DFT results

[DFT (LDA)] Si4C3Ge(110) surface (Pmc21), 8.6 Å thick: ionization potential = 5.49 eV
[DFT-HSE06] PtZrSe2Te2 (P-3m1), neutral antisite selenium on the tellurium sublattice, 24-atom supercell, elemental reference states (remark: doubtful: it includes the strain energy of another functional's geometry): formation enthalpy = -0.04 eV
[PBEsol+D3] SeS3 (P1): electron effective mass = 0.29 m₀
[WC] Ag4La3Ba (P4/mmm), neutral silver-site vacancy, 32 atoms per supercell: density of electronic states g(E) within roughly 0.4 eV on either side of the Fermi level = 1.080 states/eV per atom